[r2SCAN+rVV10] tetragonal Al₂BaSe₄ (#125): energy of formation = -1.52 eV/atom
[PBEsol] BaCd2Pb2 (I4/mmm): energy of formation = -0.35 eV/atom
[PBEsol] rhombohedral AgPdH₂ (#166): energy of formation = -0.04 eV/atom
[r2SCAN+U] rhombohedral Cr₅In₃O₁₂ (#146): energy of formation = -2.13 eV/atom
[r2SCAN] Tc6RuRh (P-6m2): energy of formation = -0.06 eV/atom
[r2SCAN+rVV10] orthorhombic Hf₂PbBaS₆ (#31): energy of formation = -1.74 eV/atom
[r2SCAN] Pb2YSbO6 (Fm-3m): energy of formation = -2.01 eV/atom
[HSE06] CsLiTe (P63/mmc): energy of formation = -1.16 eV/atom
[rev-vdW-DF2] monoclinic Hf₂SeBr₅ (#8): energy of formation = -1.29 eV/atom
[r2SCAN] trigonal HgBi₂Pb₂Te₅ (#164): energy of formation = -0.31 eV/atom
[r2SCAN+rVV10] monoclinic MoLi₃NaO₅ (#9): energy of formation = -2.22 eV/atom
[HSE06] Li2Be(CN2)2 (Ccce): energy of formation = -0.62 eV/atom